{"compound": "MgZnSe2", "space_group": "P-4m2", "system": "interstitial Ta, an ordered alloy", "method": "r²SCAN+rVV10", "remark": "the spin is unsure; a lower state may be missing", "μ_Ta in the PAW sphere at defect charge state q = +3 [Bohr magnetons]": 1.26, "μ_Ta in the PAW sphere at defect charge state q = +2 [Bohr magnetons]": 1.74, "μ_Ta in the PAW sphere at defect charge state q = +1 [Bohr magnetons]": 1.27, "μ_Ta in the PAW sphere at defect charge state q = 0 [Bohr magnetons]": 0.55}
{"compound": "IrSi", "space_group": "Pnma", "system": "Be migration by the vacancy mechanism, on Si's site, paired with a vacancy of Si, axes b < a < c, rich limits set by the pure elements or spontaneous vacancies, ignoring other compounds", "method": "PBEsol on r²SCAN geometries", "remark": "the same calculation in r2SCAN missed its lab check; diffusion in real samples may be far faster", "Q with thermal equilibrium vacancies (Ir-rich limit) [eV]": 2.95, "Q with thermal equilibrium vacancies (Si-rich limit) [eV]": 4.41}
{"compound": "tungsten vacancy on the (103)-oriented surface of C11b-structured WSi₂ with both Si and W in the terminating layer", "system": "ideal bulk-truncated surface", "method": "r²SCAN + transition-state theory with r²SCAN vibrations", "remark": "this method missed its lab check on pure metals' adatoms; a lower path may exist; may not be converged with the cell's size; uses lower magnetic states in which it wasn't relaxed; this ideal face wouldn't be stable in equilibrium", "log10 D_defect (cm²/s) at 300 °C, ∥ [010]": -27.2}
{"compound": "B4 zinc(II) oxide", "system": "substitutional Pd on the Zn site, most stable geometry for each charge state", "method": "DD-r²SCAN", "remark": "not checked against measurements", "relaxation volume of the defect with charge -1, electron chemical potential at the VBM [Å^3]": 5.9, "relaxation volume for q = -1, EF at the CBM [Å^3]": 3.4, "change in formation energy per unit tensile biaxial strain in the (001) plane for charge state -1 with the Fermi level at the valence band maximum [meV/%]": -89, "dE_f/dε for uniaxial stress ∥ [100] (ε > 0 in tension, q = -1, EF = E_VBM, min. over orientations) [meV/%]": -50, "strain coefficient of the formation energy (tension positive) for uniaxial loading along [100] with free lateral relaxation, most positive over orientations, charge -1, Fermi level at EV [meV/%]": -12}
{"compound": "hafnium zirconate (HfZrO₄)", "space_group": "Pc", "system": "substitutional Sr on the Hf site, spin state with total moment 1 μB for defect charge +1 and 0 μB for defect charge 0", "method": "HISS + one-dimensional multiphonon theory with HSE06 coupling", "remark": "the same atoms are lower as another defect; the host also self-traps holes; such values missed their lab check badly, and real capture can be far faster", "hole trapping cross-section at room temperature, direct multiphonon mechanism, trap charge 0 before capture [cm²]": 1.5e-14}
{"compound": "bare m-HfO₂(001) surface", "system": "N atom (in C4H13N2Si; bonded to 2 C and Si) of reacted SiH(NMe2)3 (split into C4H13N2Si (on Hf and O) and C2H6N (on Hf)), surface concentration Γ = 0.95 nm⁻²", "method": "r²SCAN on r²SCAN+rVV10 geometries", "remark": "the surface is metastable, as it has a lower form; other products may be lower", "Bader charge on N in the ground state [e]": -1.57, "final-state Bader charge of N, including the core-hole charge [e]": -1.34, "core-hole-induced increase in the adsorbate's Bader electron count (overestimates CT)": 0.18}
{"compound": "corundum (aluminium oxide)", "system": "substitutional Hf on the Al site paired with substitutional Ge on the Al site, charge -2, atom: Ge with 3 O at 2.04 Å and 1 Al at 2.46 Å, part of the defect", "method": "HSE06 ΔSCF on r²SCAN geometries", "remark": "such values missed their lab check", "Ge 2p core-level shift with respect to Ge_Al in the +1 charge state [eV]": -5.06}
{"compound": "clean Si₀.₅Ge₀.₅(100)-p(2×2) surface with buckled dimers", "system": "one impact of a neutral 5 eV H atom, 0 K slab, normal-incidence trajectory whose line lies 0.80 Å from one Ge at the top and 1.81 Å from another Ge 1.5 Å under the top", "method": "r²SCAN molecular dynamics", "remark": "the error in the total energy is over a tenth of the energy lost; one trajectory, not a mean", "final kinetic energy Ek of the atoms left behind after a 98 fs simulation [eV]": 0.10, "ΔE_pot at end of run (98 fs) [eV]": 0.17, "energy transferred to the surrounding solid, modelled by damping, over the full 98 fs trajectory [eV]": 0.01}
{"compound": "reaction Co(EtCp)2(g) + 5 CH3OH(g) → Co(s) + 7 C2H4(g) + 5 HCHO(g)", "method": "r²SCAN+rVV10//rev-vdW-DF2", "remark": "this method missed its lab check, putting depositions too far uphill", "ΔEel for the reaction [eV]": 8.66, "thermodynamic driving force as ΔG of reaction at 200 °C, each gas at 1 bar [eV]": 3.22, "thermodynamic driving force as ΔG of reaction at 300 °C, each gas at 1 bar [eV]": 2.27, "thermodynamic driving force as ΔG of reaction at 400 °C, each gas at 1 bar [eV]": 1.32}
{"compound": "amorphous InGaO_x (In/Ga = 1/5)", "system": "O atom (bonded to 1 In and 2 Ga; 3.34 Å from the defect) at interstitial H (charge +1; as a hydroxyl; nearest metals Ga at 2.4 Å, Ga at 2.6 Å, Ga at 2.9 Å, Ga at 2.9 Å and In at 3.1 Å)", "method": "LAK on r²SCAN geometries", "remark": "such values missed their lab check; a learned potential made the glass; includes a lasting rearrangement of the glass", "¹⁷O QCC (C_Q) [MHz]": -3.84}
{"compound": "Ge on Zr's site in amorphous Ru50Zr50", "system": "mean over sites", "method": "RPBE on r²SCAN geometries", "remark": "the same calculation in r2SCAN missed its lab check; a learned potential made the glass; only 1 site gave a value; sites were chosen for an easy hop of the host's atom", "vacancy-hop activation energy relative to Zr self-diffusion (migration barrier difference minus binding energy) [eV]": -0.25}
{"compound": "zinc blende gallium(III) arsenide", "system": "substitutional Sn on the Ga site paired with substitutional N on the As site, charge 0, spin 1/2, about C3v symmetry, nucleus: Ga with 1 N at 2.03 Å and 3 As at 2.47 to 2.52 Å, 2.03 Å from the atom with the most spin, mean of 3 alike", "method": "hybrid DFT (HSE06)", "remark": "the isotropic part lacks core polarization", "gallium-69 contact hyperfine constant [MHz]": 30.0, "dipolar hyperfine coupling T(⁶⁹Ga) (A∥ = A_iso + 2T) [MHz]": 3.54}
{"compound": "rutile germanium oxide", "system": "substitutional W on the Ge site, under the most favourable growth conditions for the dopant, Δμ_W = -1.15 eV and Δμ_Ge = 0 eV relative to the elemental phases", "method": "r²SCAN with HSE06 band edges", "remark": "not checked against measurements", "E_form at the VBM (q = +2) [eV]": -3.47, "E_form at the VBM (q = +1) [eV]": -1.85, "formation energy for EF in the middle of the band gap [eV]": 0.03}
{"compound": "C", "space_group": "Fd-3m", "system": "interstitial Ag", "method": "r²SCAN with HSE06 band edges", "remark": "a lower state may be missing; not converged with the cell's size; such peaks were too low in GaN", "free-to-bound emission peak (radiative hole capture, initial q = -1) [eV]": 2.79}
{"compound": "CH₂CH_ads → C₂H₂_ads + H_ads on aluminum-terminated Ni₂Al₃(10-11)", "method": "rev-vdW-DF2", "remark": "this method missed its lab check", "reaction barrier measured from the adsorbed reactant [eV]": 0.64}
{"compound": "clean Si(100)-p(2×2) asymmetric-dimer surface after addition of 13.5 F/nm²", "system": "one impact of a neutral 25 eV Xe atom, normal-incidence trajectory, lateral offset 0.72 Å from F (1.0 Å above top) and 1.81 Å from Si (0.2 Å below top), T = 0 K", "method": "r²SCAN molecular dynamics", "remark": "the total energy wasn't well conserved; one trajectory, not a mean", "final kinetic energy Ek of the atoms left behind after a 716 fs simulation [eV]": 4.09, "ΔE_pot at end of run (716 fs) [eV]": 6.97, "energy transferred to the surrounding solid, modelled by damping, over the full 716 fs trajectory [eV]": 12.44}
{"compound": "TiAlN₂", "space_group": "I4₁/amd", "system": "substitutional Ga on the Al site, chemically ordered alloy", "method": "DFT (r2SCAN)", "q_Bader(Ga) [e]": 1.77, "local magnetic moment on Ga [Bohr magnetons]": 0, "relaxation volume [Å^3]": 2.4, "minimum Ga-N distance [Å]": 2.01}
{"compound": "CCHCHCO* → CCHCHC* + O* on Pt(111)", "method": "optB88-vdW//rev-vdW-DF2", "remark": "the same calculation in rev-vdW-DF2 missed its lab check", "reaction barrier measured from the adsorbed reactant [eV]": 2.54}
{"compound": "shorted FeCAP made of (001)-oriented Pca21 ZrO₂ and W(110) electrodes", "system": "8 cation planes thick, bcc W strained to fit the film, abrupt single-domain model, polarization counted from cubic fluorite, with 1/2 H added for each outermost cation at its top interface", "method": "RPBE on r²SCAN+rVV10 geometries", "remark": "not checked against measurements; such voltages were far off in lab checks, mostly with the wrong sign", "built-in voltage Vbi (top minus bottom electron barrier, D = 0) [V]": -0.09}
{"compound": "aqueous cleavage of the Ti-N bond of Ti(OOH)(OH)2-NHTi(OH)3 (a cluster model of titanium nitride in peroxide) by F⁻", "system": "1 M etchant, 3 more waters treated explicitly, bond from the metal to the incoming group forms first", "method": "PBE0-D3(BJ)/SMD//B3LYP-D4", "remark": "this method missed its lab check; includes the metal's uptake of water; the metal may hold too few waters; forms with a further bridge, which can be much lower, were left out", "ΔGRC relative to isolated reactants (T = 25 °C) [kJ mol⁻¹]": 10.3, "relative Gibbs energy of TS1 (Ti-F formation, 25 °C, separated reactants taken as zero) [kJ mol⁻¹]": 41.1, "ΔG(INT) relative to isolated reactants (bond unbroken, new metal-bound group other than H₂O, T = 25 °C) [kJ mol⁻¹]": -2.0, "Gibbs energy at 25 °C of the second transition state, where the titanium–nitrogen bond breaks, referenced to infinitely separated reactants [kJ mol⁻¹]": 2.0, "relative Gibbs energy of the post-reaction complex (25 °C, separated reactants as zero) [kJ mol⁻¹]": -99.0}
{"compound": "ruthenium monoaluminide (RuAl)", "space_group": "Pm-3m", "system": "substitutional Be on the Al site", "method": "RPBE on r²SCAN geometries", "remark": "not checked against measurements", "heat of solution of beryllium (references: bulk Be and bulk Al) [eV]": 1.32}
{"compound": "amorphous In-Ga oxide (In:Ga = 1:2)", "system": "O atom (bonded to 1 In and 3 Ga; 2.62 Å from the defect) at an O vacancy holding two H (charge 0; as two H on metals; the missing O was bonded to 3 Ga; nearest metals Ga at 1.9 Å, Ga at 2.3 Å, Ga at 2.4 Å, Ga at 2.9 Å and Ga at 3.0 Å)", "method": "DFT (r2SCAN)", "remark": "not checked against measurements; a learned potential made the glass; with the core hole its sign may differ", "O 1s XPS binding energy shift (initial-state approximation) referenced to the mean of all O sites in the defect-free film [eV]": 0.59, "initial-state chemical shift of the O 1s XPS binding energy from the same atom's defect-free value [eV]": -0.17}
{"compound": "tantalum trialuminide (TaAl₃)", "space_group": "I4/mmm", "system": "D022, uniaxial [001] tension under a fixed hydrostatic tension of 2 GPa, all other stress components relaxed, stress and strain taken as increments from the hydrostatic state", "method": "DFT (r2SCAN)", "remark": "past the first instability in r2SCAN", "transverse strain along [100] at 30% tensile strain [%]": -1.8}
{"compound": "interstitial O near the Al₂O₃/As-terminated In₀.₅Ga₀.₅As(001) interface", "system": "8.6 Å into the In0.5Ga0.5As from interface 1, the upper As-terminated (001) face of In0.5Ga0.5As against Al2O3, bonded to 1 As + 1 Ga at charge 0, bonded to 2 Ga + 2 In at charge -2, Fermi level at the VBM of In0.5Ga0.5As, against O2 molecules", "method": "hybrid DFT (HSE06)", "remark": "one site in one model; its depth differs with its charge; not checked against measurements", "formation energy for a defect charge of -2 [eV]": 1.10}
{"compound": "4H-carborundum", "system": "substitutional K on the C site, 4H, C(h) site, charge state +1, 2 unpaired electrons, free-carrier scattering neglected, defect concentration 1×10²⁰ cm⁻³", "method": "r²SCAN + T-matrix and Boltzmann transport", "remark": "this method missed its lab check on dopants that give free carriers; the defect's scattering is probably a little low; leaves out scattering by the defect's spin or reorientation", "⟨τph-def⁻¹⟩ at 2 THz (IFC perturbation only) [ns⁻¹]": 0.42, "⟨τph-def⁻¹⟩ at 3 THz (IFC perturbation only) [ns⁻¹]": 2.8, "⟨τph-def⁻¹⟩ at 4 THz (IFC perturbation only) [ns⁻¹]": 14, "⟨τph-def⁻¹⟩ at 6 THz (IFC perturbation only) [ns⁻¹]": 330, "⟨τph-def⁻¹⟩ at 8 THz (IFC perturbation only) [ns⁻¹]": 120, "⟨τph-def⁻¹⟩ at 12 THz (IFC perturbation only) [ns⁻¹]": 150}
{"compound": "amorphous In-Ga-Zn-O (In:Ga:Zn = 1:4:1)", "system": "O atom (neighbours Ga at 1.81 Å (which has 4 O), Ga at 1.82 Å (4 O), Zn at 2.03 Å (5 O)), non-defective cell, melt-quench realization 3, spectrum broadened by 1 eV, photon energies calibrated using the experimental ZnO peak", "method": "r²SCAN with half a core hole", "remark": "such values missed their lab check; a learned potential made the glass", "onset energy of the oxygen K-edge NEXAFS spectrum at the 0.25 Mb level [eV]": 532.70, "E_centroid (O K-edge XAS, 528–548 eV) [eV]": 539.36, "X-ray absorption peak energy Ep (O K edge, 1st of 2 peaks) [eV]": 535.9, "absorption peak position E_peak at the O K edge (peak 2 of 2) [eV]": 539.4}
{"compound": "Q³ α-cristobalite SiO₂(101) surface (4.9 SiOH nm⁻²)", "system": "band of the O-C stretch of CH3 bonded to O (mixed with the bend of CH bonded to two C and Hf; 2 modes per cell) at the reacting site after the step O-H* + Hf(MeCp)2Me(OMe) → O-Hf(MeCp)2(OMe)* + CH4, 1.6 nm² supercell", "method": "rev-vdW-DF2", "remark": "the product may have lower forms", "mean length of the bonds involved in the stretch [Å]": 1.427}
{"compound": "aqueous-phase hydrolysis of the Al-N linkage by water in the Al(NH₂)₂(NH₃)-NHAl(NH₂)₂(NH₃) cluster representing AlN", "system": "hydrolytic cleavage in neat water with 3 additional explicit waters", "method": "ωB97M-V/C-PCM//B3LYP-D4", "remark": "this method missed its lab check; the change with temperature is unreliable; the metal has fewer neighbors than in many solids, so may react far more easily than its film; the metal may hold too few waters; ωB97M-V's barriers on metals are below measured ones; forms with a further bridge, which can be much lower, were left out", "per-bond log10 TST rate (rate in s⁻¹) in water alone at T = 80 °C": 8.2, "per-bond log10 TST rate (rate in s⁻¹) in water alone at T = 160 °C": 9.1}
{"compound": "γ-InSe:Zn (R3m) with 6.25% of In replaced by Zn (1.1 × 10^21 cm^-3)", "system": "bulk layered crystal, periodic array of neutral dopants, site beside 3 Se and 1 In (in its layer's lower half, along z), at the undoped r2SCAN+rVV10 lattice, site symmetry 3m", "method": "r²SCAN on r²SCAN+rVV10 geometries", "remark": "the same calculation in HSE06 missed its lab check; another form is close in energy, and other methods may prefer it", "relative SOC shift of the hole optical mass in the pristine crystal under equivalent rigid-band hole doping [%]": 1}
{"compound": "vacancy on an O site near the interface of SiO₂ with polar-face 4H-SiC (structure model 3)", "system": "4.4 Å from the C-face 4H-SiC (000-1) interface (interface 2) into the amorphous SiO₂, bonded to 2 Si", "method": "HISS", "remark": "one site in one model; one charge is only metastable; the same calculation in HSE06 missed its lab check", "ε(+2/0) − E_VBM, 4H-SiC [eV]": -0.18, "ε(+1/0) − E_VBM, 4H-SiC [eV]": -1.20}
{"compound": "bare Cu₂O (111) substrate", "system": "Cl atom (in Cl2HSi; bonded to Si) of reacted SiHCl3 (split into Cl2HSi (on Cu and O) and Cl (on Cu)), surface concentration Γ = 0.81 nm⁻²", "method": "r²SCAN ΔSCF on r²SCAN+rVV10 geometries", "remark": "its lab check passed, but had no case like this; another termination may be more stable; the surface is metastable, as it has a lower form; includes a rearrangement of the slab; other products may be lower; less sure, as electrons probably drifted into a level that the hole pulls down", "Cl 2p3/2 binding energy (referenced to the vacuum level of the adsorbate-free surface, calibrated to one measured line) [eV]": 205.62}
{"compound": "amorphous GaZnO_x (Ga/Zn = 2/1)", "system": "O atom (bonded to 3 Ga; 1.55 Å from the defect) at an O vacancy with two H 3.4 and 5.8 Å away (charge +2; as one H on metal and a hydroxyl; the missing O was bonded to 2 Ga and 1 Zn; the metals nearest to the vacant site are Ga at 1.7 Å, Ga at 2.0 Å, Zn at 2.2 Å, Ga at 3.3 Å and Zn at 3.4 Å)", "method": "DFT (r2SCAN)", "remark": "such values missed their lab check; a learned potential made the glass; includes a lasting rearrangement of the glass", "¹⁷O QCC (C_Q) [MHz]": 6.77, "electric field gradient asymmetry parameter": 0.02}